{"compound": "magnesium germanium nitride (MgGeN2)", "space_group": "Cm", "system": "oxygen-on-nitrogen substitution, lattice site 2a (0.44 0 0.8), host decomposition products as atomic reservoirs", "method": "r²SCAN with HSE06 band edges", "formation energy with Fermi level in mid gap [eV]": 0.60}
{"compound": "antifluorite magnesium stannide", "space_group": "Fm-3m", "system": "tin vacancy", "method": "DD-RSH-CAM", "remark": "further charges may be stable", "transition level above valence band (+2/+1) [eV]": 0.06, "transition level below conduction band (+2/+1) [eV]": 0.03, "transition level above valence band (+1/0) [eV]": 0.09, "transition level below conduction band (+1/0) [eV]": 0.00}
{"compound": "CGa6Ti10", "space_group": "P-31m", "system": "neutral carbon vacancy, C-rich limit", "method": "DFT (r2SCAN)", "defect formation energy [eV]": 2.45}
{"compound": "Zr2NiAl3", "space_group": "R-3m", "system": "(0001) surface, ending in 3 Al over Zr", "method": "DFT (r2SCAN)", "work function [eV]": 4.59}
{"compound": "V2Pd3", "space_group": "I4/mmm", "system": "(001) surface, ending in Pd over V", "method": "DFT (r2SCAN)", "tensile surface stress averaged over directions [N/m]": 0.9}
{"compound": "CdCu2SSe3Sn", "space_group": "Cm", "system": "nitrogen-on-sulfur substitution, at the defect's most favorable μ limit", "method": "r²SCAN with HSE06 band edges", "formation energy with Fermi level in mid gap [eV]": 2.90}
{"compound": "BaMgO7Si2Sr", "space_group": "P21", "system": "aluminum-on-silicon substitution, on the 2a site, fractional coordinates 0.46, 0.2, 0.88", "method": "DD-RSH-CAM", "transition level above valence band (0/-1) [eV]": 3.07, "transition level below conduction band (0/-1) [eV]": 5.55}
{"compound": "orthorhombic perovskite lanthanum scandate", "system": "(001) face, 2 O termination above O, from the bulk band edges", "method": "DFT (r2SCAN)", "electron affinity [eV]": 1.37}
{"compound": "CdZn3S4", "space_group": "P-43m", "system": "S on Zn's site", "method": "hybrid DFT (HSE06)", "remark": "further charges may be stable", "transition level above valence band (+1/0) [eV]": 0.61, "transition level below conduction band (+1/0) [eV]": 2.33, "transition level above valence band (0/-2) [eV]": 2.23, "transition level below conduction band (0/-2) [eV]": 0.71}
{"compound": "O3PdSr", "space_group": "C2221", "system": "(110) face, Sr termination above O", "method": "DFT (r2SCAN)", "filled surface states above valence top [eV]": 0.18, "tensile surface stress averaged over directions [N/m]": 0.0}
{"compound": "HfNb3O6", "space_group": "R-3", "system": "(10-11) surface, ending in O over O and HfNb, from the bulk band edges", "method": "hybrid DFT (HSE06)", "electron affinity [eV]": 2.68}
{"compound": "alpha-zinc pyrovanadate", "system": "(11-1) face, O termination above O and ZnO", "method": "DFT (r2SCAN)", "tensile surface stress averaged over directions [N/m]": 1.8}